## monoclinic ordered Ba0.5Sr0.25Ca0.25S (space group P2/m, monoclinic)
DFT (PBEsol) results
isotropic aggregate V_S: 2.763 km/s
θ_D from elastic constants: 300.9 K